First-principles data

Task: estimate the GW (G₀W₀@r2SCAN) result for rhombohedral AlSiTe (R3̄m, rhombohedral) (start: r²SCAN).
Answer: calculated VBM–CBM gap 2.22 eV

Q: What does DFT-HSE06 give for tetragonal Sr₃Ge₂O₇ (I4/mmm, tetragonal)?
A: The calculated VBM–CBM gap is 3.44 eV.